According to r2SCAN meta-GGA, a periodically ordered alloy containing 1 Y_Ru per 16 Ru lattice sites in ruthenium metal in P63/mmc, No. 194 (charge-neutral Ru15Y cell with P-6m2 symmetry, under [0001] uniaxial tensile stress, remaining stresses zero) (remark: run without spin, though a magnetic state lies lower at the highest stress) has an interatomic distance for the most elongated Ru–Ru neighbor pair under 12.5% tensile strain of 3.088 Å, an interatomic distance for the most elongated Ru–Ru neighbor pair under 15% tensile strain of 3.175 Å, an interatomic distance for the most elongated Ru–Ru neighbor pair under 17.5% tensile strain of 3.262 Å and an interatomic distance for the most elongated Ru–Ru neighbor pair under 20% tensile strain of 3.344 Å.